Computed values

Formula  System  Method  Remark  Distance from the impinging particle to its closest neighbor after 0.7 fs of simulation time [angstrom]  Distance from the impinging particle to its closest neighbor after 4 fs of simulation time [angstrom]  Distance from the impinging particle to its closest neighbor after 7.4 fs of simulation time [angstrom]  Distance from the impinging particle to its closest neighbor after 10.9 fs of simulation time [angstrom]  Distance from the impinging particle to its closest neighbor after 14.7 fs of simulation time [angstrom]  Distance from the impinging particle to its closest neighbor after 19.3 fs of simulation time [angstrom]
bare W(100) slab  one impact of a neutral 8 eV He atom, incidence ⊥ surface, two top-layer W atoms 1.86 and 1.99 Å off the incident axis, slab T = 0 K, depth from the top host atom (+ below, − above)  r²SCAN molecular dynamics  one trajectory, not a mean  3.50  2.97  2.50  2.12  1.89  1.59